With r2SCAN, we obtain for In4GaAlN6 (P3) a mean atomic volume of 14 Å³ per atom.
Calculations on NbIr3Al2 (P4/mmm) with r2SCAN yield a mean atomic volume of 14 Å³ per atom.